First-principles data

* ordered Hf0.5Zr0.5O2 [Pc, monoclinic], complex formed by a vacancy on the hafnium sublattice and a tungsten dopant on a hafnium site, polar orthorhombic phase, Hf and Zr in alternate (001) planes, charge -1, spin 1/2, about C1 symmetry, nucleus: W with 7 O at 1.74 to 2.30 Å, part of the defect, 3.67 Å from the atom with the most spin: HSE06 hybrid DFT (remark: transition-metal guests' couplings missed their lab check; this charge is never the stable one; the PAW potential made test molecules' isotropic parts too large; the isotropic part lacks core polarization; in a test radical the isotropic part was over 25% off the all-electron value) tungsten-183 isotropic HFCC 0.06 MHz